Calculated properties

compound & symmetry & method & bulk modulus B [GPa] \\
\hline
Sn2As5 & P-1 & r²SCAN & 37 \\
BO3Pb & #167 & r²SCAN & 101 \\
GeLi2Se3 & #36 & r2SCAN+rVV10 & 32 \\
Ag2Cl6Te & #162 & r2SCAN+rVV10 & 46 \\
HfO12V4 & #60 & r²SCAN & 6 \\
Co3Ge2Mn2SiV & #38 & r²SCAN & 160 \\
MnO5Zn4 & #119 & r2SCAN+U & 143 \\
AlS & #12 & r²SCAN & 17 \\